Calculated properties

fluorinated wurtzite ZnO(10-10), with 11.9 F per nm², surface Zn atom (bonded to 3 F and O, and to Cl of the adsorbate; 1.4 Å below the adsorbate-free surface's top heavy atom) beside reacted AlCl3 (split into AlCl2 (on F and O) and Cl (on Zn)), coverage 0.75 per nm² / r²SCAN ΔSCF on r²SCAN+rVV10 geometries (remark: its lab check passed, but had no case like this; the surface is metastable, as it has a lower form; other products may be lower) / Zn 2p3/2 binding energy shift relative to the substrate peak 0.74 eV / Zn 2p3/2 XPS shift due to initial-state effects, measured from the substrate's own peak 0.09 eV / final-state contribution to the Zn 2p3/2 core-level shift relative to the substrate peak 0.65 eV